r²SCAN gives MoIr3 (P63/mmc) (-1% biaxial strain in the (0001) plane) a strain perpendicular to the (0001) plane of 0.633 %.
rVV10+SOC predicts that SrPb2Te3 (P-3m1) has a volume of 36.7 Å^3/atom.
PET-OMat-S (machine-learned potential) gives the hafnium zirconium tin selenide Hf2ZrSnSe8 (C2/m, #12) (remark: doubtful: it includes the strain energy of another functional's geometry) an E_f of -1.05 eV per atom.
rigid-ion Morse (force field) predicts that monoclinic ZrO2 (P2_1/c, #14) (under +1.5% shear between [010] and [100]) has an elastic strain energy of 1.423 meV atom⁻¹ and a shear stress σs of 2.573 GPa.
rMS-RPBEl predicts that CV2 (P-3m1, #164) (uniaxial strain ε = +2.4% along [0001]) has an electronic DOS in a window of about ±0.2 eV centered on the Fermi energy of 0.400 states/eV per atom and an average Fermi velocity of 2.310 10⁵ m/s.
r2SCAN+D3(BJ)-ATM predicts that Hf3Ru4Zn intermetallic (R-3m, #166) (+3% (0001) biaxial strain) has a volume of 16.4 Å^3/atom.
SevenNet-l3i5 (machine-learned potential) gives PbCa2NP (P4/mmm, #123) a volume of 22.0 Å^3/atom.
r²SCAN predicts that In5BP3Sb3 (P3m1) has a density ρ of 5.245 g/cm3, an avg. NN distance rNN of 2.488 Å, a unit-cell edge length a of 4.249 Å, a lattice parameter c of 21.12 Å and an average B-site bond length (4 nearest neighbors) of 2.405 Å.
PBEsol gives Cd3Hg3Se5Te (P3m1) (remark: without LO-TO splitting) a highest-frequency Γ mode without LO–TO splitting of 188 cm-1.
MACE-MPA-0 (machine-learned potential) gives LaY2RhPd2Si3 (Amm2, #38) a lowest optical phonon frequency at Γ (imaginary shown as negative) of 77.07 cm-1.
HSE06 gives Y2Ag2HfZrS8 (C2/m, #12) an average Hf-site bond length (6 nearest neighbors) of 2.554 Å.
vdW-DF2 gives ordered Sn0.5Ge0.5Se2 (P-42c, #112) (remark: doubtful: it includes the strain energy of another functional's geometry) an E_f of -0.18 eV per atom.
PBEsol gives the titanium nickel silicide Ti2NiSi2 (P4/mbm, #127) a bulk modulus B0 of 172 GPa.
GAM gives Hf2CoCu3Al2 (P3m1) a volume of 15.1 Å^3/atom.
HSE06 predicts that InWN3 (Pmc21) (+3% biaxial strain in the (001) plane) has a strong-absorption edge at α = 10 × 10⁴ cm⁻¹ of 2.524 eV, a reflectance at 589 nm of 35.48 %, a real part of the complex refractive index at 589 nm of 3.945, an extinction coefficient κ (λ = 589 nm) of 0.065, a real part of the complex refractive index at 193 nm of 1.983 and an extinction coefficient κ (λ = 193 nm) of 1.874.
r²SCAN gives the lanthanum iron aluminum oxide La3FeAl2O9 (Cmmm, #65) a longest La–X distance (X = first-shell neighbor) of 2.760 Å.
MACE-MPA-0 (machine-learned potential) gives ordered Fe3Sn0.5Si0.5 (P4/mmm, #123) a G_VRH of 66.33 GPa, a VRH Young's modulus of 177.3 GPa, a stiffness matrix element C11 of 294.9 GPa, a stiffness matrix element C12 of 83.32 GPa, a stiffness matrix element C13 of 164.0 GPa and a stiffness matrix element C33 of 217.9 GPa.
PBEsol+D3(BJ) predicts that ordered GaSe0.75S0.25 (Cm, #8) (under +1.5% shear between [010] and [100]) has a harmonic mean of the directional hole effective masses of 0.292 m0.
PBEsol predicts that Zr5WZn2 intermetallic (I4/mmm, #139) (-2% (110) biaxial strain) has a theoretical bandgap energy of 0.00 eV.
PET-MAD-S 1.6 (machine-learned potential) predicts that W2TiSiC4 (P3m1) has a G_VRH of 71.92 GPa, a VRH Young's modulus of 193.1 GPa, a stiffness matrix element C11 of 281.9 GPa, a stiffness matrix element C12 of 120.5 GPa, a stiffness matrix element C13 of 177.2 GPa and a stiffness matrix element C33 of 375.6 GPa.
MVS gives the indium palladium telluride InPd6Te (P4/mmm, #123) (uniaxial strain ε = -1% along [110]) an electronic DOS in a window of about ±0.2 eV centered on the Fermi energy of 0.439 states/eV per atom.
PBEsol predicts that NaSr2Pb2B3N6 (Fmmm, #69) has a theoretical bandgap energy of 0.80 eV.
r²SCAN gives Pb2STe (C2/m) a volume of 30.5 Å^3/atom.
r²SCAN predicts that NbWGe2Si2 (C2/m, #12) (+1.6% (001) biaxial strain) has an electronic DOS in a window of about ±0.2 eV centered on the Fermi energy of 0.237 states/eV per atom, an elastic strain energy of 9.044 meV atom⁻¹ and an average in-plane stress (tensile positive) of 6.228 GPa.